h-BN (P63/mmc), B on N's site next to B on N's site, at the measured lattice, charge -1, spin 1/2, about Cs symmetry by HSE06 hybrid DFT → total spin population on the B atoms 0.88 electrons, total spin population on the N atoms 0.12 electrons